Calculated properties

beryllium-doped GaSb with a dopant concentration of 10^19.75 cm⁻³, annealed at 550 °C after growth at 700 °C, an anion share of 0.95 and a hydrogen partial pressure of 10^−0.5 bar
functional: our DFT code (r²SCAN)
log10 of the holes per cm³: 19.75
log10 of the compensating charge per cm³: 15.35
log10 of the solubility per cm³: 20.67
supersaturation: -0.564 eV

Si_(1−x)Ge_x (x = 14%) doped with 10^20.7 cm⁻³ Ga and grown at 800 °C
functional: VASP (PBEsol with hybrid band edges)
log10 of the holes per cm³: 20.57
acceptor level: 0.0382 eV
supersaturation: 0.541 eV

beryllium-doped GaP with a dopant concentration of 10^19.3 cm⁻³, annealed at 550 °C after growth at 1000 °C, an anion share of 0.57 and a hydrogen partial pressure of 10^−1 bar
functional: VASP (PBEsol)
log10 of the holes per cm³: 19.30
log10 of the compensating charge per cm³: 14.7
supersaturation: -0.546 eV

CuI, doped with 10^16.5 cm⁻³ Li, grown at 350 °C with anion share 0.75
functional: VASP (PBEsol with hybrid band edges)
log10 of the holes per cm³: 19.14
acceptor level: 0.150 eV

ZnTe, doped with 10^19.86 cm⁻³ As and 10^18.7 cm⁻³ In, grown at 1000 °C with anion share 0.34
functional: our DFT code (r²SCAN)
log10 of the holes per cm³: 19.83
log10 of the compensating charge per cm³: 17.89
log10 of the solubility per cm³: 20.39
supersaturation: -0.317 eV

ZnTe alloyed with 45% CdTe, co-doped with 10^19.1 cm⁻³ Ag and 10^20.7 cm⁻³ S and grown at 1000 °C with an anion share of 1
functional: VASP (PBEsol)
log10 of the holes per cm³: 19.41
acceptor level: 0.0556 eV
log10 of the compensating charge per cm³: 15.73
supersaturation: -0.0725 eV

Al-doped 4H-SiC (10^17.5 cm⁻³) grown at 1500 °C with an anion share of 1
functional: HSE06 defect energies in mass action
log10 of the holes per cm³: 16.71
supersaturation: -1.19 eV

ZnTe grown at 600 °C (anion share 0.3) with As at a doping level of 10^16.9 cm⁻³
functional: VASP (PBEsol with hybrid band edges)
log10 of the holes per cm³: 16.86
log10 of the compensating charge per cm³: 12.73
supersaturation: -0.537 eV

CuGaSe2:Cd (N_Cd = 10^16.2 cm⁻³, T_growth = 525 °C, anion share = 0, Cu share = 1)
functional: our DFT code (r²SCAN)
log10 of the holes per cm³: 20.12
acceptor level: 0.0408 eV
log10 of the compensating charge per cm³: 19.14
supersaturation: -0.738 eV

GaSe, doped with 10^17.5 cm⁻³ Zn, grown at 900 °C with anion share 1
functional: our DFT code (r²SCAN)
log10 of the holes per cm³: 16.94
acceptor level: 0.149 eV
log10 of the solubility per cm³: 18.46
supersaturation: -0.337 eV

WS2 grown at 900 °C (anion share 0.4) with Ta at a doping level of 10^20.35 cm⁻³
functional: our DFT code (r²SCAN)
log10 of the holes per cm³: 20.35
supersaturation: -0.214 eV

InAs with 47% GaAs, doped with 10^18.55 cm⁻³ Be, grown at 750 °C with anion share 0.7
functional: HSE (33% exact exchange) defect energies with PBEsol corrections in mass action
log10 of the holes per cm³: 18.55

Si grown at 1200 °C and doped with Ga to 10^20.4 cm⁻³
functional: our DFT code (r²SCAN)
log10 of the holes per cm³: 20.40
supersaturation: -0.0676 eV

BAs, doped with 10^19.25 cm⁻³ Si, grown at 850 °C with anion share 1
functional: VASP (PBEsol)
log10 of the holes per cm³: 19.25
log10 of the compensating charge per cm³: 14.96
supersaturation: -0.105 eV

synthetic diamond (C) grown at 830 °C and containing boron impurities at 10^17.4 per cm³
functional: HSE (25% exact exchange, 33% in cubic BN) defect energies in mass action
log10 of the holes per cm³: 15.74
log10 of the solubility per cm³: 17.25
supersaturation: 0.0619 eV

GaAs, doped with 10^19.4 cm⁻³ Zn, grown at 480 °C with anion share 0.8
functional: our DFT code (r²SCAN)
log10 of the holes per cm³: 19.40
acceptor level: 0.0222 eV
log10 of the solubility per cm³: 20.12
supersaturation: -0.253 eV

beryllium-doped BP with a dopant concentration of 10^19 cm⁻³, annealed at 600 °C after growth at 1100 °C, an anion share of 0.5 and a hydrogen partial pressure of 10^−1 bar
functional: HSE (25% exact exchange, 33% in cubic BN) defect energies in mass action
log10 of the holes per cm³: 18.73
supersaturation: 0.123 eV

Ge, doped with 10^18.8 cm⁻³ Ga, grown at 900 °C with 10^−2.5 bar of hydrogen
functional: our DFT code (r²SCAN)
log10 of the holes per cm³: 18.82
acceptor level: 0.00847 eV

BP doped with carbon to 10^18 atoms/cm³ and grown at a temperature of 1400 °C (anion share 0)
functional: VASP (PBEsol)
log10 of the holes per cm³: 17.86
log10 of the compensating charge per cm³: 16.11
supersaturation: -0.344 eV

InSe, doped with 10^17.5 cm⁻³ Cd, grown at 650 °C with anion share 1
functional: VASP (PBEsol)
log10 of the holes per cm³: 14.40
acceptor level: 0.0251 eV
supersaturation: -0.0763 eV

WSe2 grown at 650 °C (anion share 0.6) with Ta at a doping level of 10^20.7 cm⁻³
functional: VASP (PBEsol with hybrid band edges)
log10 of the holes per cm³: 20.70
acceptor level: 0.158 eV
supersaturation: 0.158 eV

SnS, doped with 10^18.2 cm⁻³ Na, grown at 275 °C with anion share 1
functional: HSE (33% exact exchange) defect energies in mass action
log10 of the holes per cm³: 18.24
log10 of the solubility per cm³: 18.88
supersaturation: -0.145 eV

zinc-doped AlSb with a dopant concentration of 10^18.6 cm⁻³, annealed at 450 °C after growth at 900 °C, an anion share of 1 and a hydrogen partial pressure of 10^−1 bar
functional: VASP (PBEsol with hybrid band edges)
log10 of the holes per cm³: 18.57
log10 of the solubility per cm³: 20.31
supersaturation: -0.763 eV

GaSb, doped with 10^19.45 cm⁻³ Mg, grown at 700 °C with anion share 0.66 and 10^−1 bar of hydrogen, annealed at 450 °C
functional: VASP (PBEsol)
log10 of the holes per cm³: 19.60
log10 of the compensating charge per cm³: 14.89
log10 of the solubility per cm³: 20.07
supersaturation: -0.231 eV

Ge with 45% Si, doped with 10^20.55 cm⁻³ Ga, grown at 600 °C with 10^−1 bar of hydrogen, annealed at 300 °C
functional: HSE (25% exact exchange in Si, 33% in Ge) defect energies with mass action
log10 of the holes per cm³: 20.55

CdTe grown at 1000 °C (anion share 0.25) with As at a doping level of 10^17.2 cm⁻³
functional: our DFT code (r²SCAN)
log10 of the holes per cm³: 17.83
acceptor level: 0.0518 eV
supersaturation: -1.19 eV

AlSb–15% AlAs solid solution with 10^20.5 cm⁻³ Mg doping, grown at 900 °C (anion share 0.7)
functional: our DFT code (r²SCAN)
log10 of the holes per cm³: 20.33
acceptor level: 0.0353 eV
supersaturation: 0.238 eV

GaP–33% GaAs solid solution with 10^19.15 cm⁻³ Be doping, grown at 900 °C (anion share 0.5)
functional: VASP (PBEsol with hybrid band edges)
log10 of the holes per cm³: 19.14
log10 of the compensating charge per cm³: 17.08
supersaturation: -0.216 eV

MoSe2 grown at 1100 °C (anion share 0.65) with Nb at a doping level of 10^20 cm⁻³
functional: VASP (PBEsol with hybrid band edges)
log10 of the holes per cm³: 19.07
log10 of the solubility per cm³: 20.77
supersaturation: -0.573 eV

SnSe grown at 700 °C (anion share 1) with Na at a doping level of 10^19.4 cm⁻³
functional: VASP (PBEsol with hybrid band edges)
log10 of the holes per cm³: 19.82
log10 of the compensating charge per cm³: 16.02
log10 of the solubility per cm³: 20.44
supersaturation: -0.371 eV

CdTe–50% ZnTe solid solution with 10^18.2 cm⁻³ As doping, grown at 600 °C (anion share 0.1)
functional: our DFT code (r²SCAN)
log10 of the holes per cm³: 18.04
acceptor level: 0.0482 eV
log10 of the compensating charge per cm³: 12.54
supersaturation: -0.516 eV

GaAs grown at 900 °C (anion share 0.5) with Zn at a doping level of 10^18.5 cm⁻³
functional: our DFT code (r²SCAN)
log10 of the holes per cm³: 18.50
supersaturation: -1.10 eV